Simulation summary

At the r2SCAN on HSE06 geometries level, the As–Zn complex (As_Si–Zn_Si) in Si (charge 0, spin 1/2, about Cs symmetry, nucleus: Si with 4 Si at 2.36 to 2.37 Å, 3.83 Å from the atom with the most spin, mean of 2 alike) (remark: the isotropic part lacks core polarization) shows an isotropic ²⁹Si hyperfine parameter A_iso of -13.9 MHz and an anisotropic ²⁹Si hyperfine constant b (A∥ = a + 2b) of -4.18 MHz.
According to DD-PBE0 on HSE06 geometries, the vacancy–vacancy complex (V_C–V_Si) in 4H-SiC in P63mc, no. 186 (4H polytype, charge -3, spin 1/2, on the hexagonal site of C and the quasi-cubic site of Si, about Cs symmetry, nucleus: Si with 4 C at 1.88 Å, 3.06 Å from the atom with the most spin, mean of 2 alike) (remark: the isotropic part lacks core polarization) has an isotropic ²⁹Si hyperfine parameter A_iso of -24.6 MHz and an anisotropic ²⁹Si hyperfine constant b (A∥ = a + 2b) of -2.15 MHz.
At the PBEsol on HSE06 geometries level, C on Si's site next to a vacancy of O in alpha-quartz SiO2 in P3221 (charge -1, spin 1/2, about C1 symmetry, nucleus: Si with 4 O at 1.60 to 1.64 Å, 2.78 Å from the atom with the most spin) (remark: the isotropic part lacks core polarization) shows an isotropic ²⁹Si hyperfine parameter A_iso of -66.6 MHz and an anisotropic ²⁹Si hyperfine constant b (A∥ = a + 2b) of -3.79 MHz.